Computed values

At the HSE03 level, rock-salt BN shows a calculated band gap of 1.90 eV. Experiment gives BN (phase not stated) a band gap of 6.0 eV.

At the LDA level, monoclinic NbTe$_2$ (at a pressure of 6 GPa) shows a calculated band gap of 0.00 eV. Measurements on NbTe2 (C2/m) at ambient pressure find a band gap of 0 eV (a metal, no gap).

At the r²SCAN level, ScTaNb2Mn2 (Imm2) shows a calculated band gap of 0.00 eV.

According to HSE06, LiMnO$_2$ (No. 2) (-4.5% equibiaxial strain in (001)) has a calculated band gap of 3.65 eV.

According to GLLB-SC, Ga$_3$P$_2$N (No. 36) has a calculated band gap of 2.64 eV.

At the PW91 level, PbZnS$_2$ (No. 187) (at a pressure of 0.5 GPa) shows a calculated band gap of 0.88 eV.

At the r²SCAN level, Li2Co3Ni3C2 (P-4m2) shows a calculated band gap of 0.00 eV.

At the PBE level, MnNbSe4 (P-6m2) shows a calculated band gap of 0.00 eV.